According to RPBE//rev-vdW-DF2, the reaction MoCpN* → MoN* + (Cp)* on Mo(111) (remark: this method puts whole depositions too far uphill) has a ΔrE for separately adsorbed species of 0.49 eV.
According to r²SCAN+rVV10//rev-vdW-DF2, the ligand dissociation step Ru[C(CH2)3](CO)2(ad) → Ru(CO)2(ad) + C(CH2)3(ad) at the (10-11) face of Ru (tmm: trimethylenemethane) (remark: this method puts whole depositions too far uphill) has a ΔrE for separately adsorbed species of -0.57 eV.